{"compound": "Cs3Ta(O2)4", "space_group": "I-42m", "method": "r2SCAN", "energy above hull [meV/atom]": 102, "cohesive energy [eV/atom]": 4.30, "density [g/cm³]": 5.13, "formation energy with spin-orbit coupling [eV/atom]": -1.572}
{"compound": "Tl2CdFeCl6", "space_group": "P4mm", "method": "HSE06", "calculated least direct gap [eV]": 3.00, "calculated band gap with spin-orbit coupling [eV]": 3.00}
{"compound": "La3MgIr8", "space_group": "#160", "method": "r2SCAN", "volume [Å³/atom]": 18.5}
{"compound": "CsGdBeF6", "space_group": "#11", "method": "r2SCAN", "hole mass (along b) [m_e]": 36, "hole mass (at 10° from a) [m_e]": 38}
{"compound": "La2RuIrGe4", "space_group": "#38", "method": "r2SCAN", "shear modulus [GPa]": 36.0, "Young's modulus [GPa]": 97.3, "Poisson ratio": 0.35, "density [g/cm³]": 8.58, "hydrostatic bulk modulus [GPa]": 108, "universal anisotropy index": 0.85}
{"compound": "Sr4Y2Fe6O15", "space_group": "#42", "method": "r2SCAN+U", "mean Bader charge (Sr) [e]": 1.60, "mean Bader charge (Y) [e]": 2.25, "mean Bader charge (Fe) [e]": 1.63, "mean Bader charge (O) [e]": -1.38}
{"compound": "CaLa", "space_group": "#164", "method": "r2SCAN", "interband ε2 (3 eV)": 6.5, "interband ε2 (5 eV)": 2.6}
{"compound": "AuGaSn3", "space_group": "#15", "system": "recoil-free γ-ray resonance absorption by tin-119", "method": "r2SCAN", "mean isomer shift against CaSnO3 or SnO2 [mm/s]": 2.52}
{"compound": "Rb2InBr5", "space_group": "#107", "method": "r2SCAN+rVV10", "electrons per atom (filled shells, Rb 4p)": 6.0, "band centre from the valence band top (filled shells, Rb 4p) [eV]": -9.55, "electrons per atom (filled shells, In 5s)": 0.9, "band centre from the valence band top (filled shells, In 5s) [eV]": -5.66, "electrons per atom (filled shells, In 5p)": 1.5, "electrons per atom (filled shells, Br 4p)": 5.5}
{"compound": "K3NpO4(OH)2·2H2O", "space_group": "P21/c", "method": "r2SCAN", "magnetic moment [μB/atom]": 0.00}
{"compound": "Fe2Mo2O7(SeO3)2·H2O", "space_group": "C2/c", "method": "r2SCAN+U", "gap slope with pressure [meV/GPa]": 9.3, "calculated gap slope with log volume [eV]": -0.41, "calculated least direct gap slope with log volume [eV]": -0.82, "log moment slope with log volume": 0.01, "hydrostatic bulk modulus [GPa]": 44.4}
{"compound": "MgCu4Bi", "space_group": "#216", "method": "r2SCAN", "field gradient Vzz (Mg) [×10²¹ V/m²]": 0.00, "field gradient Vzz (Cu) [×10²¹ V/m²]": -6.83, "field gradient's asymmetry (Cu)": 0.00, "quadrupole coupling size (Cu) [MHz]": 36.3, "highest NQR line (Cu) [MHz]": 18.2, "field gradient Vzz (Bi) [×10²¹ V/m²]": 0.00}
{"compound": "Mg2Ru5B4", "space_group": "#55", "method": "r2SCAN", "permittivity at 633 nm (ε1)": 10, "permittivity at 633 nm (ε2)": 19}
{"compound": "La2Ni4PdGa3", "space_group": "P-4m2", "method": "r2SCAN", "magnetisation [T]": 0.039, "spin polarisation at Fermi level [%]": -4}
{"compound": "Rb4Au2AsP", "space_group": "#38", "method": "r2SCAN+rVV10", "electrons per atom (filled shells, Rb 4p)": 6.0, "band centre from the valence band top (filled shells, Rb 4p) [eV]": -12.34, "electrons per atom (filled shells, Au 5d)": 9.7, "band centre from the valence band top (filled shells, Au 5d) [eV]": -3.97, "electrons per atom (filled shells, As 4s)": 1.8, "band centre from the valence band top (filled shells, As 4s) [eV]": -9.99}
{"compound": "PdSnTe", "space_group": "#29", "method": "r2SCAN", "permittivity at 633 nm (ε1)": 5.0, "permittivity at 633 nm (ε2)": 33}
{"compound": "Mg2CoH5", "space_group": "#107", "method": "r2SCAN shifted to the HSE06 gap", "refractive index at 589 nm (across c)": 2.50, "refractive index at 589 nm (along c)": 2.99}
{"compound": "Ta4WRh", "space_group": "P4/mmm", "method": "r2SCAN", "mean Bader charge (Ta) [e]": 0.50, "mean Bader charge (W) [e]": -0.70, "mean Bader charge (Rh) [e]": -1.32}
{"compound": "W2Co3Ir3", "space_group": "Pm", "system": "193Ir Mössbauer spectrum", "method": "r2SCAN", "mean isomer shift against Ir metal [mm/s]": 1.12}
{"compound": "BaYIO6", "space_group": "#149", "method": "r2SCAN", "volume [Å³/atom]": 16.9}
{"compound": "LiSr2TcH6", "space_group": "#164", "method": "r2SCAN", "volume [Å³/atom]": 12.0}
{"compound": "Au2SbSe", "space_group": "#166", "method": "r2SCAN", "volume [Å³/atom]": 21.7}
{"compound": "ScO", "space_group": "#166", "method": "r2SCAN", "resistivity times mean free path along worst axis [×10⁻¹⁶ Ω m²]": 251}
{"compound": "Zr5BiAs2", "space_group": "I4/mcm", "method": "r2SCAN", "absorption of a small sphere in water (400 to 700 nm) [μm²/μm³]": 16, "absorption of a small sphere in water (700 to 1350 nm) [μm²/μm³]": 5.3}